Calculated properties

Task: estimate the TPSSh result for Ga2AlS3 (Cm) (remark: doubtful: it includes the strain energy of another functional's geometry).
Answer: energy of mixing from GaS and AlS in the C2/m structure -9.860 meV/atom